Simulation summary

We ran HSE06 on C53O (F-43m, cubic) and found that its calculated electronic band gap is 1.5 eV. When B3S4Br (P3_121, trigonal) is calculated with HSE06, the calculated electronic band gap is 4.0 eV. When BaMgGe (P4/nmm) is calculated with HSE06, the calculated electronic band gap is 0.0 eV. When La2OsSe (R-3m, rhombohedral) is calculated with HSE06, the calculated electronic band gap is 0.0 eV. We ran HSE06 on Ge2ON2 (Imm2, orthorhombic) and found that its calculated electronic band gap is 4.3 eV. We ran HSE06 on Cu2CdSiS4 (I-42m, tetragonal) and found that its calculated electronic band gap is 2.3 eV. As measured, Cu2CdSiS4 (wurtz-stannite, Pmn21) has a band gap of 2.45 eV (300 K, indirect). When La6MoO12 (R-3, rhombohedral) is calculated with HSE06, the calculated electronic band gap is 3.9 eV. When Cd2SiTe4 (I-4, tetragonal) is calculated with G0W0 with spin-orbit coupling, the calculated electronic band gap is 1.9 eV.